| compound | space group | system | method | remark | result |
|---|---|---|---|---|---|
| product complex (PC) for the ligand exchange MoCl5(g) + AlH3(g) → MoHCl4(g) + AlH2Cl(g) | - | doublet spin state | ωB97X-V | - | sum of Hirshfeld atomic charges Σq over the fragment from reactant 1 -0.15 e; net spin population (α − β) on the first reactant moiety 1.00 |
| free pair of neutral krypton and rhenium atoms | - | lowest electronic state obtained, classical binary collision, repulsive part of the potential only, energy in the centre-of-mass frame | scalar-relativistic MP2 | not checked against measurements | σ_MT(E = 100 eV) 5.03 Å²; σ_MT(E = 300 eV) 3.22 Å²; σ_MT(E = 1000 eV) 1.81 Å² |
| dissociative electron attachment to gas-phase RhBr(CO)2 yielding Br⁻ and Rh(CO)2 | - | - | B2GP-PLYP-D3(BJ)//ωB97X-D3(BJ) | not checked against measurements | 0 K thermochemical threshold energy -0.06 eV |
| LaCoAl4 | Pmma | r2SCAN-relaxed structure, b < c < a | LAK + Boltzmann transport with a constant relaxation time | the same calculation in r2SCAN missed its lab check on Hall coefficients for a constant mean free path; a component's sign depends on the scattering that is assumed | ordinary R_H (B ∥ a, B → 0, 295 K) 49.4 ×10⁻¹⁰ m³/C; low-field ordinary Hall constant at 295 K for a field applied along the b direction (positive if hole-like) 38.3 ×10⁻¹⁰ m³/C; ordinary Hall resistivity per unit field ρ_H/B at 295 K for weak B along c (negative for electron-like conduction) 50.5 ×10⁻¹⁰ m³/C; direction-averaged ordinary low-field Hall coefficient R_H at 295 K (negative for electrons) 46.1 ×10⁻¹⁰ m³/C |
| free pair of neutral calcium and gold atoms | - | lowest-energy electronic solution found, head-on encounter, energy as E_CM | scalar-relativistic MP2 | not checked against measurements | minimum approach distance at an energy of 1 eV 1.935 Å; minimum approach distance at an energy of 3 eV 1.828 Å; minimum approach distance at an energy of 10 eV 1.622 Å; minimum approach distance at an energy of 30 eV 1.380 Å; minimum approach distance at an energy of 100 eV 1.102 Å |
| a-InGaZnO4 (cooling rate 3 K/ps) | - | O atom (bonded to 3 In and 1 Ga; 2.74 Å from the defect) at interstitial H (charge +1; as a hydroxyl; nearest metals Ga at 2.3 Å, In at 2.5 Å, In at 2.8 Å, In at 3.1 Å and Zn at 3.2 Å) | DFT (r2SCAN) | not checked against measurements; a learned potential made the glass; without the cell's charged background, about 0.2 eV higher per unit of positive charge; with the core hole its sign may differ | initial-state O 1s binding energy relative to the average for oxygen in the defect-free film 0.49 eV; change in the atom's initial-state O 1s binding energy on introducing the defect -0.03 eV |
| surface-bound SiBr2I2 on silicon-terminated NbSi2(10-12) | - | - | rev-vdW-DF2 | this method missed its lab check | adsorption energy E_ads (negative = bound) -0.78 eV; formation energy with HBr(g), SiH4(g), HI(g) and H2(g) as reference species -3.60 eV |
| the reaction Ir(CH2CHCHCH2)(Cp)* + O* → Ir(Cp)* + CH2CHCHCH2O* on Ir(211) | - | - | r2SCAN+rVV10//rev-vdW-DF2 | this method puts whole depositions too far uphill | reaction energy at infinite separation of the adsorbed species -1.02 eV |
| an isolated pair of neutral Ar and Ni atoms | - | lowest electronic state found, spin-unrestricted | scalar-relativistic r2SCAN | spin-contaminated, so the true ground state's may differ | excess of α over β electrons at an interatomic distance of 1.8 Å 0.00 |
| clean alpha-Al2O3 (0001) | - | ordered monolayer of the alcohol C10H5F17O (R-OH → RO* + H*, R = 1H,1H,2H,2H-perfluorodecyl, H* on a surface anion), areal density 3.41 nm⁻², 2-molecule supercell | r2SCAN+rVV10 on rev-vdW-DF2 geometries | this kind of calculation missed its lab check; such changes were mostly too negative | WF shift vs. uncoated substrate (flat-band vacuum-level step) 1.11 eV |
| gas-phase ion-pair formation e⁻ + WCpH → WH⁺ + Cp⁻ + e⁻ | - | - | B2GP-PLYP-D3(BJ)//ωB97X-D3(BJ) | not checked against measurements | 0 K thermochemical threshold energy 10.52 eV |
| Ru(0001) with a quarter monolayer of atomic oxygen adsorbed at hcp hollows in a (2×2) arrangement | - | surface Ru atom (bonded to 9 Ru, and to Xe of the adsorbate; 1.2 Å below the adsorbate-free surface's top heavy atom) beside reacted XeF2 (split into Xe (on Ru) and 2 × F (on Ru)), coverage = 0.99/nm2 | r2SCAN ΔSCF on r2SCAN+rVV10 geometries | its lab check passed, but had no case like this; other products may be lower | binding energy E_b of the ruthenium 3d5/2 level with respect to the Fermi energy after calibration to one experimental line 279.56 eV; ruthenium 3d5/2 core-electron binding energy shift (ΔCEBE) from the same level in the substrate -0.44 eV; initial-state contribution to the Ru 3d5/2 core-level shift relative to the substrate peak -0.40 eV; final-state component of the Ru 3d5/2 CLS (referenced to the substrate line) -0.04 eV |